Calculated properties

gas-phase ligand-exchange reaction MoH2(O)Cl2 + SiH4 → MoH3(O)Cl + SiH3Cl
functional: PW6B95-D3(BJ) on a saddle from the learned potential OrbMol-v2
remark: not checked against measurements; DFT didn't confirm this saddle
transition-state electronic energy relative to the separated reactants (singlet path): 66.0 kJ/mol

TiAlN2 (space group I41/amd), He trapped at a vacancy of Al
functional: r²SCAN+rVV10 on rescaled r²SCAN geometries
remark: not checked against measurements; the lone vacancy reconstructs, with one Ti atom moved from its own site to a site of Al
log10 of the vacancies per host atom needed to trap half of the He (100 °C): -55.1
log10 of the vacancies per host atom needed to trap half of the He (400 °C): -30.5
log10 of the vacancies per host atom needed to trap half of the He (800 °C): -19.2

otherwise H-covered Si(001) with a (2×1) reconstruction, reaction BH3(g) → BH2* + H* (dissociative adsorption) at the two atoms of one dimer (bare Si and bare Si), 2.36 nm² cell
functional: HSE06-D3(BJ)//r²SCAN+rVV10
remark: r2SCAN+rVV10 missed its lab check on barriers; a higher saddle may lie on the way; the saddle covers only a later part of the step; the saddle covers only part of the step
reverse barrier: 0.04 eV

AlH2Cl adsorbed on Al/Cu-terminated η2-CuAl(001) (axes b < c < a)
functional: RPBE//rev-vdW-DF2
remark: the same calculation in rev-vdW-DF2 missed its lab check on binding energies
harmonic free energy of adsorption at 10 Pa (200 °C): -0.34 eV
harmonic free energy of adsorption at 10 Pa (300 °C): -0.08 eV
harmonic free energy of adsorption at 10 Pa (400 °C): 0.17 eV

the reaction CCHCHC* → 2 CHC* on Ir(100)
functional: optB88-vdW//rev-vdW-DF2
remark: not checked against measurements
reaction energy (each species adsorbed separately): -0.30 eV

GaN(10-10) surface passivated with one fluorine atom on every top-layer gallium and one hydrogen atom on every top-layer nitrogen, etch step *Ga + *NH + HF(g) + H2O(g) → *Ga-F + *NH-H + H2O(g) (HF splitting its H-F bond over Ga and NH, with H2O as the proton's relay), 0.99 nm² cell
functional: r²SCAN+rVV10
remark: the saddle covers only a later part of the step
change in the cell's outward dipole (at the transition state, from the surface before the step): 0.27 e Å

ferroelectric LiNbO3 (space group R3c), Ag on Nb's site
functional: r2SCAN
distance from the Ag atom to its nearest neighbour, O (charge -3): 2.10 Å
displacement of the Ag atom from the lattice site (charge -3): 0.06 Å
distance from the Ag atom to its nearest neighbour, O (charge -4): 2.19 Å
displacement of the Ag atom from the lattice site (charge -4): 0.07 Å

dissociation of adsorbed Co(CO)2 into adsorbed Co(CO) and CO on mixed Al/Co-terminated CoAl(110) precovered with 13.2 aluminum atoms per nm², 0.91 nm² cell
functional: harmonic transition-state theory on RPBE//rev-vdW-DF2
log10 of the forward rate constant in s⁻¹ (200 °C): 5.1
log10 of the forward rate constant in s⁻¹ (300 °C): 6.5
log10 of the forward rate constant in s⁻¹ (400 °C): 7.4
log10 of the backward rate constant in s⁻¹ (300 °C, per site at unit coverages): 5.9

cubic hafnium monocarbide (HfC) (space group Fm-3m, no. 225), Na impurity, rich limits set by the pure elements or spontaneous vacancies, ignoring other compounds
functional: optB86b-vdW on r²SCAN geometries
remark: the same calculation in r2SCAN missed its lab check; this route is in doubt
equilibrium activation energy of diffusion by Hf vacancies, from its most stable site (Hf-rich): 11.07 eV
equilibrium activation energy of diffusion by Hf vacancies, from its most stable site (C-rich): 9.65 eV

Zn(OH)(H2O)2-OZn(OH)(H2O)2 + HF2⁻ reaction in water (Zn-O cleavage, cluster model of In, Ga, Zn or Sn oxide, e.g. IGZO, ITO), 3 further explicit waters, etchant at 1 mol/L, a path on which the metal first binds the new group
functional: LC-ωPBE-D3(BJ)/SMD//B3LYP-D4
remark: this method missed its lab check; the metal has fewer neighbors than in many solids, so may react far more easily than its film; the metal may hold too few waters; ωB97M-V's barriers on metals are below measured ones; forms with a further bridge, which can be much lower, were left out
Gibbs energy barrier at 25 °C (largest rise from the reactants or any minimum reached first): 48.4 kJ/mol

gallium zinc oxide (amorphous, 5 Ga per 1 Zn), O atom (bonded to 2 Ga and 1 Zn; 2.89 Å from the defect) at an O vacancy with one H 2.8 Å away (charge -1; as H on metal; the missing O was bonded to 3 Ga; the metals nearest to the vacant site are Ga at 1.5 Å, Ga at 1.6 Å, Ga at 2.3 Å, Ga at 2.9 Å and Ga at 3.1 Å)
functional: LAK on r²SCAN geometries
remark: such values missed their lab check; a learned potential made the glass; metals trap two of the electrons
quadrupole coupling C_Q of ¹⁷O: 4.27 MHz

4H-silicon carbide, B_C–P_Si, 4H polytype, charge +1, spin 1/2, on the quasi-cubic site of C and the quasi-cubic site of Si, about C1 symmetry, nucleus: Si with 3 C at 1.88 to 1.90 Å and 1 B at 1.95 Å, 1.95 Å from the atom with the most spin
functional: HSE06
remark: the isotropic part lacks core polarization
principal ²⁹Si hyperfine value (smallest in size): 18.9 MHz
principal ²⁹Si hyperfine value (middle in size): 19.2 MHz
principal ²⁹Si hyperfine value (largest in size): 20.2 MHz

aluminum nitride (AlN), C_N–V_N, charge 0, Cs symmetry, atom: the defect's C, with 4 Al as neighbours
functional: PBEsol at r²SCAN's lattice
single-atom (Einstein) wavenumber (stiffest axis, with all other atoms held): 789 cm-1

amorphous Ga-Zn oxide (Ga:Zn = 1:2), O atom (of a hydroxyl; neighbours Ga at 1.91 Å (which has 4 O), Zn at 2.06 Å (4 O), Zn at 2.15 Å (4 O); H at 0.980 Å; 0.98 Å from the defect) at interstitial H (charge -1; as a hydroxyl; nearest metals Ga at 2.4 Å, Zn at 2.4 Å, Zn at 2.5 Å, Zn at 2.6 Å and Zn at 2.7 Å)
functional: LAK ΔSCF on r²SCAN geometries
remark: a learned potential made the glass; metals trap two of the electrons, and in HSE06 such forms are almost never as stable as charge +1; without the cell's charged background, about 0.2 eV higher per unit of positive charge
core-level O 1s binding-energy shift (relative to its element's mean in the defect-free film): 1.96 eV

uncovered (111) face of copper, C atom (bonded to 3 H and O; one of 4 alike) of intact adsorbed Ge(OMe)4, coverage 1.14 per nm²
functional: r²SCAN on r²SCAN+rVV10 geometries
remark: at best metastable, as a reacted form is lower; the hole is probably overscreened in this small cell; a charge-transfer final state, so the main line may lie higher
Bader charge of C (with the core hole, counting its charge): -0.57 e
adsorbate's gain of Bader electrons with the core hole (which overstates the charge transfer): 0.63

clean β-Ga2O3(010) surface, C atom (in C2H5; bonded to 3 H and C) of reacted ZnEt2 (split into C2H5Zn (on Ga and O) and C2H5 (on Ga)), coverage 0.73 per nm²
functional: r²SCAN ΔSCF on r²SCAN+rVV10 geometries
remark: its lab check passed, but had no case like this; the surface is metastable, as it has a lower form; other products may be lower
core-level C 1s binding energy (from the vacuum level of the adsorbate-free surface, calibrated to one measured line): 290.58 eV

ordered Hf0.5Zr0.5O2 (space group P21, no. 4), point defect Pd_Zr, an ordered alloy
functional: r²SCAN with HSE06 band edges
remark: a further charge may be stable
lowest stable charge: -4 e

F/a-HfO2 at 6.7 F atoms nm⁻², surface O atom (bonded to H and 3 Hf; 3.3 Å below the adsorbate-free surface's top heavy atom) beside reacted HBr (split into Br (on Hf) and H (on O)), coverage 0.84 per nm²
functional: r²SCAN on r²SCAN+rVV10 geometries
remark: one small patch, and a learned potential made the glass; the surface is metastable, as it has a lower form; other products may be lower
Bader charge of O (ground state): -1.38 e
Bader charge of O (with the core hole, counting its charge): -0.88 e

OH-terminated amorphous SiO2 (4.1 OH nm⁻²), band of the O-H stretch of hydrogen-bonded OH bonded to Si (one mode per cell) at the reacting site before the step O-H* + O-Hf(OMe)3* → (O)2Hf(OMe)2* + MeOH (earlier: Hf(OMe)4 monomer binds at O-H and loses OMe as MeOH), 1.5 nm² cell
functional: r²SCAN+rVV10
remark: one small patch, and a learned potential made the glass
mean length of the stretching bonds: 0.987 Å
Cartesian force constant between the bond's two atoms (along the bond): 37.5 eV/Å²
hydrogen-bond length from H to O: 1.67 Å

CuAl2 (space group I4/mcm), Sb on Cu's site
functional: PBEsol on r²SCAN geometries
remark: not checked against measurements
solution energy (against bulk Sb and bulk Cu): 2.23 eV

bilayer of PtSSe (Se-Pt-S from the bottom) on H-MoTe2 midway between AbA BcA and AbA CaB stacking, sites lettered from the bottom, anions in capitals, strained to a common lattice
functional: optB86b-vdW
remark: not checked against measurements; sensitive to the choice of valence shells
energy relative to AbA BcA stacking: 23.29 meV per unit cell
interlayer spacing between the facing atomic planes: 3.356 Å

gallium(III) arsenide (GaAs), Si_As–V_As, net spin 1 μB at charge +1 and 0 μB at charge 0
functional: DD-r²SCAN
remark: one charge is never the lowest (negative U); one vibration describes it poorly; such values missed their lab check
effective phonon energy (charge +1, along the +1/0 configuration coordinate): 10 meV
Huang Rhys factor (charge 0, from the geometry of charge +1): 54
effective phonon energy (charge 0, along the +1/0 configuration coordinate): 11 meV
emission width at 0 K (electron capture at charge +1): 0.13 eV

o-Hf0.5Zr0.5O2 (Pca2₁, polar), (101) film at +3% biaxial strain, one quasi-random Hf16Zr16O64 cell, uniform polarization reversal with the polar and spacer layers swapping roles
functional: r²SCAN+rVV10
remark: not checked against measurements; probably an upper bound; the band's highest image may be no saddle; another path to the same state is lower
switching barrier: 67.8 meV per formula unit

hexagonal tungsten carbide (WC) (space group P-6m2, no. 187), WC-type structure, in compression along [2-1-10], other stresses relaxed
functional: r2SCAN
stiffness of the softest long-wavelength acoustic wave (at 20% compressive strain): 52.8 GPa

SiH2F2* scission to SiH2F* + F* on Si-terminated ZrSi2 (021) (axis convention c < a < b)
functional: harmonic transition-state theory on RPBE//rev-vdW-DF2
remark: DFT didn't follow the whole path
log10 of the backward rate constant in s⁻¹ (300 °C, per site at unit coverages): 1.2
log10 of the reaction probability per collision from the gas (300 °C): -11.0

the gas-phase dissociative ionization e⁻ + Mo(CO)5(py) → Mo(CO)4(py)⁺ + CO + 2 e⁻, py: pyridine
functional: r²SCAN-D4//ωB97X-D3(BJ)
remark: not checked against measurements
thermochemical threshold energy at 0 K: 8.94 eV

substitutional S on the Si site near the Si(001) surface covered with SiO2, 4.0 Å into the Si from interface 1
functional: HISS
remark: one site in one model; the same calculation in HSE06 missed its lab check
transition level above valence band of Si (+2/+1): 0.28 eV
transition level above valence band of Si (+1/0): 1.22 eV

CuAu-I ordered In0.5Ga0.5As (space group P-4m2, no. 115), point defect Si_In, In and Ga in alternate (001) planes (the real alloy is mostly random), charge +1, D2d symmetry, atom: the defect's Si, with 4 As as neighbours
functional: r2SCAN
single-atom (Einstein) wavenumber (stiffest axis, with all other atoms held): 330 cm-1
single-atom (Einstein) wavenumber (middle axis, with all other atoms held): 324 cm-1
single-atom (Einstein) wavenumber (softest axis, with all other atoms held): 324 cm-1

the reaction Hf(N(CH3)2)(NH3)(Cp)* → Hf(N(CH3)2)(NH2)(Cp)* + H* on Hf/N-terminated HfN(100)
functional: rev-vdW-DF2
remark: this method missed its lab check; the barrier may be too low, as DFT didn't follow the whole path
activation barrier from the adsorbed reactant: 0.53 eV

Mo (space group Im-3m), randomly placed Ti atoms on Mo sites, 6.0 per 100 lattice sites
functional: r²SCAN on PBEsol geometries
rough share of the projected density of states at the Fermi level (on Mo): 94 %
rough share of the projected density of states at the Fermi level (on Ti): 6 %

bare wurtzite ZnO(10-10), ordered monolayer of the alcohol C8H18O (R-OH → RO* + H*, R = octyl, H* on a surface anion), 3.98 molecules per nm², 2 per cell
functional: rev-vdW-DF2
remark: this kind of calculation missed its lab check; protons moved, so the layer isn't quite the equation's product
monolayer thickness (from the uncoated surface's top atom to the molecules', not counting H): 8.4 Å

one Pb atom on free-standing monolayer 1H-MoS2 with Re in place of one Mo, where it lands
functional: r²SCAN+rVV10
Bader charge of Pb: 0.37 e
shortest Pb-S distance: 2.63 Å